Calculated properties

1. a free-standing (100) film of 6 cation layers cut from polar orthorhombic (Pca21) HfO2, polar axis c, 1×2 cell, bare, doped with 2 La for Hf and 1 O vacancy per 51 Å² cell, dopants in the middle layers: one-shot HSE06 on r²SCAN+rVV10 orbitals and geometries (remark: not checked against measurements; the doped film is only metastable) E_sol (from h-La2O3, releasing m-HfO2) 0.861 eV per La